Relaxed structures from a DFT study of the etch step (*N)2GeF2 + HF(g) → (*N)GeF3···*NH (HF adding across the Ge-N back bond; once the site has reacted with 1 HF; Ge in place of the reacting Si atom; the site also has a dative bond to *NH2) on β-Si3N4(0001) with 6.0 NH2 and 6.0 NH per nm²

They can include metastable forms and reference structures, such as a clean host or a free molecule. Learned potentials proposed many of the starting structures, and made any amorphous part.

A slab (F3GeH45N68Si44), relaxed in r2SCAN+rVV10 with the first 60 atoms held:
161
Lattice="13.1581 0 0 -6.5791 11.3953 0 0 0 25" pbc="T T F"
H 10.907 0.976 6
H 6.859 1.361 6
H 1.971 1.461 6
H 4.328 4.775 6
H 0.28 5.159 6
H 8.55 5.26 6
H -2.251 8.573 6
H 6.859 8.958 6
H 1.971 9.058 6
H 4.546 1.866 6.36
H -0.657 2.727 6.36
H 9.269 3.005 6.359
H -2.033 5.664 6.36
H 5.922 6.525 6.36
H 2.689 6.803 6.359
H 4.546 9.463 6.36
H -0.657 10.323 6.36
H -3.89 10.602 6.359
N 8.772 0 7.197
Si 10.487 0.212 7.197
Si 7.731 1.379 7.197
Si 1.52 2.207 7.197
N -0.203 2.392 7.197
N 4.609 2.426 7.197
N 8.752 2.779 7.197
N 2.193 3.798 7.197
Si 3.908 4.011 7.197
Si 1.152 5.177 7.197
Si 8.099 6.006 7.197
N -1.97 6.225 7.197
N 6.376 6.191 7.197
N 2.173 6.577 7.197
N -4.386 7.597 7.197
Si -2.672 7.809 7.197
Si 7.731 8.975 7.197
Si 1.52 9.804 7.197
N -0.203 9.989 7.197
N 4.609 10.023 7.197
N -4.406 10.375 7.197
N 4.386 0 8.649
N 10.985 1.02 8.649
N 1.97 1.372 8.649
N 6.783 1.406 8.649
Si 5.059 1.591 8.649
Si -1.152 2.42 8.649
Si 9.251 3.586 8.649
N -2.193 3.799 8.649
N 4.406 4.818 8.649
N 0.203 5.205 8.649
N 8.549 5.171 8.649
Si -1.52 5.389 8.649
Si 5.427 6.218 8.649
Si 2.672 7.384 8.649
N 4.386 7.597 8.649
N -2.173 8.617 8.649
N 1.97 8.969 8.649
N 6.782 9.003 8.649
Si 5.059 9.188 8.649
Si -1.152 10.017 8.649
Si -3.908 11.183 8.649
Si 10.496 0.191 10.099
Si 7.745 1.376 10.086
Si 1.511 2.192 10.141
N -0.222 2.403 10.097
N 4.623 2.422 10.088
N 8.757 2.786 10.092
N 2.192 3.787 10.138
Si 3.91 4.003 10.102
Si 1.162 5.176 10.104
Si 8.083 6.012 10.099
N -1.945 6.226 10.094
N 6.361 6.191 10.091
N 2.172 6.588 10.096
N -4.383 7.594 10.119
Si -2.666 7.806 10.103
Si 7.74 8.983 10.099
Si 1.508 9.8 10.101
N -0.217 9.991 10.1
N 4.624 10.009 10.096
N -4.394 10.382 10.099
N 2.202 11.389 10.114
N 6.803 1.376 11.53
Si 5.086 1.597 11.542
Si -1.228 2.429 11.49
Si 9.222 3.615 11.544
N 4.389 4.827 11.543
N 6.792 8.98 11.544
N 4.38 0.017 11.638
N 10.989 0.994 11.566
N 1.918 1.346 11.596
N 10.938 3.826 11.615
N 0.224 5.175 11.569
N 8.522 5.182 11.553
Si -1.495 5.404 11.553
Si 5.417 6.209 11.552
Si 2.667 7.397 11.556
N 4.384 7.595 11.649
N -2.19 8.617 11.559
N 1.971 8.977 11.551
Si 5.082 9.172 11.551
Si -1.174 10.02 11.556
Si -3.919 11.19 11.572
N 4.695 2.526 12.917
N 8.732 2.72 12.913
N 6.417 6.193 12.937
N -1.999 6.269 12.938
N 2.165 6.532 12.948
N -0.161 9.997 12.932
N 4.592 10.038 12.941
N -4.454 10.307 12.934
Si 10.468 0.188 13.032
Si 7.738 1.337 12.975
N -0.3 2.471 12.977
Si 3.94 4.05 13.026
Si 1.173 5.149 13.035
Si 8.108 5.996 13.028
Si -2.699 7.831 13.02
Si 7.704 8.939 13.02
Si 1.525 9.785 13.022
N 2.186 11.375 13.134
N 2.238 3.808 13.247
N 8.763 7.587 13.159
Ge 1.604 2.094 13.311
H -0.417 3.385 13.453
H -0.835 1.874 13.645
H 4.303 1.89 13.612
H -2.438 5.634 13.606
H 2.921 6.501 13.633
H 6.059 6.839 13.639
H 4.202 9.4 13.633
H 9.296 2.903 13.734
H -0.724 9.914 13.773
H -4.022 10.645 13.785
F 2.922 1.119 14.12
H 6.145 2.175 14.445
N 0.129 5.004 14.395
N 4.356 4.951 14.44
N 8.7 5.208 14.442
N 6.725 8.841 14.438
N 2.07 8.994 14.446
N 11.026 0.965 14.465
N 6.884 1.478 14.51
N -2.171 8.637 14.468
H 5.33 5.124 14.636
H -0.595 5.678 14.579
H 1.798 8.044 14.642
H 6.093 9.599 14.641
H 6.467 0.616 14.841
H 8.382 4.309 14.774
H -1.346 8.26 14.914
H 11.775 0.551 15.002
F 0.888 1.858 14.964
H 10.373 1.448 15.074
H 0.496 4.559 15.223
H 8.856 5.826 15.226
H -2.882 8.809 15.164
H 3.86 4.648 15.267
H 7.214 8.543 15.27
H 2.145 9.561 15.277
H 7.929 1.964 15.385
F 8.746 2.377 15.873

A slab (F2GeH44N68Si44), relaxed in r2SCAN+rVV10 with the first 60 atoms held:
159
Lattice="13.1581 0 0 -6.5791 11.3953 0 0 0 25" pbc="T T F"
H 10.907 0.976 6
H 6.859 1.361 6
H 1.971 1.461 6
H 4.328 4.775 6
H 0.28 5.159 6
H 8.55 5.26 6
H -2.251 8.573 6
H 6.859 8.958 6
H 1.971 9.058 6
H 4.546 1.866 6.36
H -0.657 2.727 6.36
H 9.269 3.005 6.359
H -2.033 5.664 6.36
H 5.922 6.525 6.36
H 2.689 6.803 6.359
H 4.546 9.463 6.36
H -0.657 10.323 6.36
H -3.89 10.602 6.359
N 8.772 0 7.197
Si 10.487 0.212 7.197
Si 7.731 1.379 7.197
Si 1.52 2.207 7.197
N -0.203 2.392 7.197
N 4.609 2.426 7.197
N 8.752 2.779 7.197
N 2.193 3.798 7.197
Si 3.908 4.011 7.197
Si 1.152 5.177 7.197
Si 8.099 6.006 7.197
N -1.97 6.225 7.197
N 6.376 6.191 7.197
N 2.173 6.577 7.197
N -4.386 7.597 7.197
Si -2.672 7.809 7.197
Si 7.731 8.975 7.197
Si 1.52 9.804 7.197
N -0.203 9.989 7.197
N 4.609 10.023 7.197
N -4.406 10.375 7.197
N 4.386 0 8.649
N 10.985 1.02 8.649
N 1.97 1.372 8.649
N 6.783 1.406 8.649
Si 5.059 1.591 8.649
Si -1.152 2.42 8.649
Si 9.251 3.586 8.649
N -2.193 3.799 8.649
N 4.406 4.818 8.649
N 0.203 5.205 8.649
N 8.549 5.171 8.649
Si -1.52 5.389 8.649
Si 5.427 6.218 8.649
Si 2.672 7.384 8.649
N 4.386 7.597 8.649
N -2.173 8.617 8.649
N 1.97 8.969 8.649
N 6.782 9.003 8.649
Si 5.059 9.188 8.649
Si -1.152 10.017 8.649
Si -3.908 11.183 8.649
Si 10.493 0.191 10.098
Si 7.742 1.376 10.095
Si 1.514 2.193 10.139
N -0.22 2.402 10.094
N 4.626 2.421 10.091
N 8.759 2.785 10.092
N 2.194 3.788 10.137
Si 3.912 4.002 10.102
Si 1.162 5.176 10.102
Si 8.083 6.014 10.096
N -1.946 6.224 10.092
N 6.361 6.194 10.09
N 2.17 6.589 10.095
N -4.382 7.597 10.124
Si -2.664 7.805 10.104
Si 7.742 8.987 10.1
Si 1.501 9.8 10.102
N -0.221 9.988 10.097
N 4.624 10.01 10.096
N -4.391 10.384 10.099
N 2.2 11.387 10.12
N 6.811 1.388 11.544
Si -1.224 2.43 11.486
Si 9.224 3.616 11.54
N 4.387 4.833 11.541
Si 5.412 6.214 11.547
N 6.794 8.985 11.548
Si 5.083 9.175 11.55
N 10.99 0.996 11.565
N 1.926 1.349 11.59
Si 5.094 1.601 11.55
N 10.94 3.823 11.612
N 0.224 5.173 11.568
N 8.522 5.184 11.55
Si -1.496 5.402 11.55
Si 2.662 7.398 11.556
N 4.379 7.6 11.645
N -2.176 8.609 11.558
N 1.949 8.971 11.556
Si -1.171 10.016 11.56
Si -3.914 11.193 11.574
N 4.389 0.016 11.652
N 4.709 2.541 12.917
N 8.743 2.726 12.917
N 6.415 6.212 12.93
N -2.015 6.262 12.928
N 2.166 6.529 12.947
N -0.163 10.001 12.942
N 4.583 10.039 12.938
N -4.462 10.32 12.934
Si 10.461 0.188 13.024
Si 7.72 1.359 13.016
N -0.288 2.471 12.968
Si 3.942 4.053 13.025
Si 1.174 5.148 13.032
Si 8.106 6.011 13.013
Si -2.685 7.839 13.029
Si 7.712 8.945 13.023
Si 1.528 9.797 13.02
N 2.24 3.809 13.25
N 8.772 7.588 13.181
N 2.185 11.391 13.157
Ge 1.623 2.088 13.311
H -0.414 3.378 13.454
H -0.802 1.856 13.628
H 4.377 1.906 13.64
H -2.399 5.626 13.623
H 2.924 6.495 13.629
H 6.07 6.876 13.622
H 4.171 9.4 13.619
H -0.533 10.634 13.648
H 9.291 2.98 13.727
H -3.893 10.517 13.749
F 2.932 1.133 14.12
N 0.12 5.017 14.391
N 4.352 4.966 14.435
N 8.632 5.162 14.438
N -2.234 8.691 14.449
N 6.715 8.838 14.433
N 2.11 8.99 14.429
N 11.057 0.934 14.466
N 6.78 1.305 14.456
H 5.324 5.163 14.619
H -0.543 5.751 14.584
H 1.798 8.048 14.613
H -1.261 8.867 14.642
H 6.063 9.59 14.595
H 6.132 2.042 14.68
H 8.105 4.333 14.681
H 11.832 0.54 14.979
F 0.881 1.852 14.962
H 10.472 1.489 15.069
H 0.517 4.607 15.224
H 8.692 5.771 15.244
H 7.216 0.907 15.273
H 3.866 4.661 15.267
H -2.765 8.503 15.285
H 7.231 8.626 15.276
H 2.138 9.549 15.269
